DFT results

Crystal, Space group, Case, Method, Remark, Result
"bare Si(100), with buckled dimers (p(2×2))", -, "N atom (bonded to 2 C and Ti, and to Si of the surface; one of 2 alike) of intact adsorbed Ti(NMe2)4, coverage 0.85 per nm²", PBEsol ΔSCF on r2SCAN+rVV10 geometries, "its lab check passed, but had no case like this; partly dissociated, with a bond stretched by over 18%", N 1s core-electron binding energy (CEBE) from the adsorbate-free substrate's vacuum level on a scale anchored to one measured line 404.27 eV
RhSi, Pnma, "B bound to the Si vacancy, B next to 6 Rh and 2 Si, including the vacancy's formation, B taken from B2H6 with release of H2, removed Si referred to the pure element", r2SCAN+rVV10 on rescaled r2SCAN geometries, not checked against measurements, energy of solution ΔE_sol (ZPE not included) 2.07 eV; ΔE_sol (with r2SCAN ZPE correction) 1.68 eV
"fluorine-on-oxygen substitutional defect in InGaZnO4 (amorphous, low density, 5.24 g/cm³)", -, "at an O site originally bonded to Ga at 1.81 Å, Ga at 1.86 Å, Zn at 2.00 Å", HISS, a learned potential made the glass; not checked against measurements; one site in one model, E_CBM - E(1+/1-) -0.32 eV
rocksalt TiC, -, r2SCAN structure, hybrid DFT (HSE06), -, average carrier speed at the Fermi level 8.82 ×10⁵ m/s
CrB-type NbB, Cmcm, -, RPBE, not checked against measurements, G/A (ballistic) across (001) 0.571 ×10¹⁵ S/m²; G/A (ballistic) across (100) 0.447 ×10¹⁵ S/m²; G/A (ballistic) across (010) 0.558 ×10¹⁵ S/m²; G/A (ballistic) across (110) 0.462 ×10¹⁵ S/m²; G/A (ballistic) across (101) 0.498 ×10¹⁵ S/m²; G/A (ballistic) across (011) 0.571 ×10¹⁵ S/m²
RuOCp adsorbed on Ru(10-11), -, -, rev-vdW-DF2, -, "minimum Ru(ads)-Ru(surf) bond distance 2.61 angstrom; smallest bond length between O of the adsorbate and Ru of the surface 2.04 angstrom; r_max(Ru–C), adsorbate-internal bonds 2.27 angstrom; longest C–C bond in the adsorbed species 1.44 angstrom; d(Ru–O) in the adsorbate 2.06 angstrom"
AgCl(100) surface, -, "reaction Ag* + Cl* + NH3(g) → Ag vacancy + AgCl(NH3)(g) at a top Ag atom (originally bonded to 4 Cl), 1.81 nm² cell", HSE06-D3(BJ)//r2SCAN+rVV10, "not checked against measurements; the whole slab distorted, so it may not be the real surface", overall reaction energy per atom removed 1.55 eV
Li + Zr system (two neutral atoms in free space), -, "lowest electronic state found, positive if the Zr end is positive", scalar-relativistic r2SCAN, -, dipole moment with the atoms 0.1 Å apart 0.48 D; dipole moment with the atoms 0.125 Å apart 0.47 D; dipole moment with the atoms 0.15 Å apart 0.48 D; dipole moment with the atoms 0.2 Å apart 0.54 D; dipole moment with the atoms 0.25 Å apart 0.62 D; dipole moment with the atoms 0.3 Å apart 0.69 D
gaseous SnH3(OMe)⁻, -, "doublet, anion of: trihydrido(methoxo)tin", ωB97X-D3(BJ), the ion is at best metastable, highest Hirshfeld spin population on one terminal hydrogen atom bound to the central tin 0.18; sum of Hirshfeld atomic spin populations over the methoxo ligand 0.20
Mo(NH)(PF3)* → MoN(PF3)* + H* on the Mo/N-terminated β-Mo2N(001) surface, -, -, RPBE//rev-vdW-DF2, "the barrier may be far too high, as the path may not begin at the reactant's lowest pose", forward activation barrier from the adsorbed reactant 1.21 eV
InAs, F-43m, "γ-line for a rigid shift of 1/6[11-2] on the (111) plane, in the glide set, under 3% compressive strain along the plane's normal, counting the work against that constant stress", HSE06 on r2SCAN geometries, not checked against measurements; the cell has little or no gap, "unstable SFE with out-of-plane relaxation only 1159 mJ/m²; γ-surface energy at the full slip vector, atoms relaxed only perpendicular to the slip plane 37.4 mJ/m²"
V_O–H complex near the a-Al2O3/a-InGa3Zn2O8 interface, -, 0.7 Å into the amorphous Al2O3 from interface 1, DFT (r2SCAN), "one site in one model; a lower structure may be missing; the passivant doesn't stay bonded at the defect; binding against interstitial H probably comes from the glass's unlike sites, not an attraction; includes a wider rearrangement of the stack; not checked against measurements", "EB, positive when bound, relative to interstitial H 4.1 Å deep in amorphous Al2O3, EF at the centre of the amorphous InGa3Zn2O8 gap 0.74 eV"